First-principles data

When Al2AsSb (P-4m2, no. 115) (superlattice with 1/1 periodicity) is calculated with DFT-PBE, the volume per atom is 27 A^3/atom. When a two-dimensional (2D) nanosheet of InS (bilayer, parallel stacking, S over S) is calculated with PW91, the theoretical electronic band gap is 1.5 eV. We ran DFT-r2SCAN on hcp Pd (remark: doubtful) and found that its DOS within ~0.4 eV of EF is 1.711 states/eV per atom. We ran PET-OMat-S (machine-learned potential) on Pb2S2SeSn2Te (Pc, no. 7) (superlattice with 2/2 periodicity) and found that its compression modulus is 32 GPa. We ran DFT (LDA) on N6Nb5Ta (P-62m, no. 189) (remark: doubtful: it includes the strain energy of another functional's geometry) and found that its E_form is -1.5 eV per atom. When O4ScTa (Cmmm, no. 65) is calculated with DFT-PBE, the D_calc is 6.608 g cm⁻³, the mean NN distance is 2.011 Å, the lattice parameter a is 6.708 Å, the lattice parameter b is 6.933 Å, the length of lattice vector c is 3.133 Å and the average bond length from Ta to its 6 closest atoms is 2.010 Å. When a two-dimensional (2D) nanosheet of PbSb2Te4 (bilayer, 0° twist, Te over deeper-lying Te) is calculated with DFT-PBE, the electron affinity is 4.4 eV. We ran PET-OMAD-S (machine-learned potential) on AlGaIn2Sb4 (Pm, no. 6) (superlattice with 1/1 periodicity) and found that its volume per atom is 32 A^3/atom. When NiTc (P4/nmm, no. 129) (superlattice with 2/2 periodicity) is calculated with DFT-PBEsol, the theoretical electronic band gap is 0.0 eV. We ran MACE-MPA-0 (machine-learned potential) on a two-dimensional (2D) nanosheet of BeCSSi (remark: doubtful: it includes the strain energy of another functional's geometry) and found that its E_form is 0.2 eV per atom. When Ni4SiGe3 (Pm) is calculated with PET-OMat-S (machine-learned potential), the volume per atom is 13 A^3/atom. We ran DFT (LDA) on AgAlCu (I4mm, no. 107) and found that its DOS within ~0.4 eV of EF is 0.241 states/eV per atom.